Q: What does r2SCAN+D3(BJ) give for Se substituting for Te (5-fold site) in TaCoTe2 (P21/c) (1 in 16)?
A: The density of states within about 0.4 eV of the Fermi level is 0.632 states/eV per atom.

Q: What does MGGAC give for Ru$_5$NiAl$_6$ (P4/mmm)?
A: The density of states within about 0.4 eV of the Fermi level is 0.596 states/eV per atom.

Q: What does r2SCAN+SOC give for vanadium diboride (P$\bar{3}$m1)?
A: The density of states within about 0.4 eV of the Fermi level is 0.374 states/eV per atom.

Q: What does DFT-HSE06 give for BiSb$_2$GaTe$_6$ (P1) (remark: doubtful: the cell's symmetry or starting geometry may have kept it from a lower structure)?
A: The density of states within about 0.4 eV of the Fermi level is 0.129 states/eV per atom.

Q: What does HSEsol give for Hf$_{\mathrm{Ca}}$ in Ca$_2$Zn$_3$InGa$_4$ (C222) (1 in 6)?
A: The density of states within about 0.4 eV of the Fermi level is 0.211 states/eV per atom.

Task: estimate the optB88-vdW result for Ni$_6$BSi$_2$ (P31m).
Answer: density of states within about 0.4 eV of the Fermi level 0.473 states/eV per atom

Q: What does DFT-HSE06 give for Y$_{\mathrm{W}}$ in ditungsten boride (I4/mcm) (1 in 16)?
A: The density of states within about 0.4 eV of the Fermi level is 0.386 states/eV per atom.

Q: What does HISS give for TiAl3-type TaPd$_3$?
A: The density of states within about 0.4 eV of the Fermi level is 0.258 states/eV per atom.

Q: What does DFT-r2SCAN give for Hf substituting for Ca in CaCo5 (P6/mmm) (1 in 6)?
A: The density of states within about 0.4 eV of the Fermi level is 0.848 states/eV per atom, the spin polarisation near the Fermi level is -69.10 %, the net spin moment of the cell is 51.06 μB and the largest spin moment on one atom is 1.939 μB.

Q: What does optB88-vdW give for Hf$_{\mathrm{Sc}}$ (6-fold site) in Sc$_8$C$_3$NS$_3$ (R$\bar{3}$m) (1 in 16)?
A: The density of states within about 0.4 eV of the Fermi level is 0.364 states/eV per atom.

Task: estimate the DFT-r2SCAN result for Ti$_2$WSi$_2$ (P4/mbm).
Answer: density of states within about 0.4 eV of the Fermi level 0.426 states/eV per atom, elastic constant C13 112.1 GPa, elastic constant C33 257.7 GPa, elastic constant C44 145.3 GPa, Poisson's ratio (Hill average) 0.227 and longitudinal speed of sound in a polycrystal 6.898 km/s

Task: estimate the DFT-PBEsol result for ZrNi$_{12}$ (I4/mmm).
Answer: density of states within about 0.4 eV of the Fermi level 1.544 states/eV per atom, spin polarisation near the Fermi level -39.94 % and largest spin moment on one atom 0.465 μB

Task: estimate the rMS-RPBEl result for neutral V$_{\mathrm{Hf}}$ in HfTa$_2$MoC$_4$ (I$\bar{4}$m2) (32-atom cell).
Answer: density of states within about 0.4 eV of the Fermi level 0.249 states/eV per atom

Q: What does DFT-PBEsol give for Au$_{\mathrm{Pt}}$ (7-fold site) in SrPt$_3$Si$_2$ (P6$_3$/mmc) (1 in 18) (remark: doubtful)?
A: The density of states within about 0.4 eV of the Fermi level is 0.389 states/eV per atom.

Task: estimate the r2SCAN+rVV10 result for HfZr$_7$Au$_8$In$_4$ (Amm2).
Answer: density of states within about 0.4 eV of the Fermi level 0.543 states/eV per atom and energy of mixing from Hf2Au2In and Zr2Au2In in the P42/mnm structure 0.192 meV/atom

Task: estimate the r2SCAN+SOC result for neutral V$_{\mathrm{C}}$ (site 2 of 3) in Hf$_4$MoC$_5$ (R$\bar{3}$m) (30-atom cell).
Answer: density of states within about 0.4 eV of the Fermi level 0.274 states/eV per atom

Q: What does optB88-vdW give for Ca$_{\mathrm{Y}}$ (next to 2 Al and 6 Zn) in Y$_4$Zn$_3$Al (Pmmm) (1 in 16)?
A: The density of states within about 0.4 eV of the Fermi level is 0.799 states/eV per atom.

Task: estimate the SOGGA result for Sr$_2$PtCu$_3$Ge$_4$ (C222).
Answer: density of states within about 0.4 eV of the Fermi level 0.443 states/eV per atom

Q: What does DFT-HSE06 give for Zr$_2$AuAl$_2$ (C2/m)?
A: The density of states within about 0.4 eV of the Fermi level is 0.421 states/eV per atom, the shear modulus (Hill average) is 64.02 GPa, the Young's modulus (Hill average) is 164.4 GPa and the Poisson's ratio (Hill average) is 0.284.

Task: estimate the DFT-HSE06 result for Y$_{\mathrm{V}}$ in rutile vanadium dioxide (P4$_2$/mnm) (1 in 8).
Answer: density of states within about 0.4 eV of the Fermi level 0.062 states/eV per atom, spin polarisation near the Fermi level 100 %, net spin moment of the cell 6 μB and largest spin moment on one atom 0.924 μB

Q: What does OFR2 give for Fe substituting for Cu (4-fold site) in Mn3Cu3Se8 (R-3m) (1 in 6)?
A: The density of states within about 0.4 eV of the Fermi level is 0.585 states/eV per atom, the spin polarisation near the Fermi level is -0.18 %, the net spin moment of the cell is 18.9 μB and the largest spin moment on one atom is 2.963 μB.

Task: estimate the DFT-r2SCAN result for HfV$_2$H$_4$ (I4$_1$/a).
Answer: density of states within about 0.4 eV of the Fermi level 0.449 states/eV per atom

Task: estimate the DFT-PBEsol result for Zn$_{\mathrm{Ga}}$ in Nb$_5$GaSb$_2$ (C2/c) (1 in 4).
Answer: density of states within about 0.4 eV of the Fermi level 0.589 states/eV per atom

Task: estimate the DFT-PBEsol result for neutral Nb$_{\mathrm{Zr}}$ in ZrNb$_2$N$_3$ (R32) (48-atom cell).
Answer: density of states within about 0.4 eV of the Fermi level 0.324 states/eV per atom

Task: estimate the DFT-r2SCAN result for neutral Co$_{\mathrm{Ni}}$ in Zr$_4$CoNi (I422) (24-atom cell).
Answer: density of states within about 0.4 eV of the Fermi level 1.141 states/eV per atom

Q: What does DFT-r2SCAN give for neutral V$_{\mathrm{Cu}}$ (14-fold site) in Zr$_2$PdNiCu$_2$Ga$_2$ (P$\bar{4}$m2) (32-atom cell)?
A: The density of states within about 0.4 eV of the Fermi level is 0.435 states/eV per atom.

Q: What does r2SCAN+SOC give for NbAu$_2$Zn$_3$ (P4/mmm)?
A: The density of states within about 0.4 eV of the Fermi level is 0.386 states/eV per atom.

Q: What does DFT-HSE06 give for neutral Au$_{\mathrm{Pd}}$ in Pd$_2$AuZn$_3$ (P4/mmm) (24-atom cell)?
A: The density of states within about 0.4 eV of the Fermi level is 0.259 states/eV per atom.

Q: What does DFT-HSE06 give for Ti$_2$MoAl$_5$ (P4/mmm)?
A: The density of states within about 0.4 eV of the Fermi level is 0.392 states/eV per atom.

Q: What does DFT (LDA) give for Ge substituting for Ga in V2GaC (P63/mmc) (1 in 8)?
A: The density of states within about 0.4 eV of the Fermi level is 0.598 states/eV per atom.

Q: What does mBEEF give for Hg$_{\mathrm{In}}$ (site 2 of 3) in Sr$_2$RhPd$_3$In$_4$ (C222) (1 in 12)?
A: The density of states within about 0.4 eV of the Fermi level is 0.479 states/eV per atom.

Q: What does HISS give for neutral P$_{\mathrm{Se}}$ (site 1 of 2) in Sc$_4$PSe$_2$S (P2/m) (32-atom cell)?
A: The density of states within about 0.4 eV of the Fermi level is 0.343 states/eV per atom.